DFT results

Crystal & Space group & Method & Lowest ω$_{opt}$(Γ) (< 0 if imaginary) [1/cm] & Tr(κ$_L$)/3 at 300 K [W/(m·K)] & Isotropic average of the lattice thermal conductivity tensor at 300 K in the absence of isotopic disorder [W/(m·K)] \\
\hline
Au3TaTe4 & P-43m & PET-OMat-S (machine-learned potential) & 33.02 & 1.073 & 1.074 \\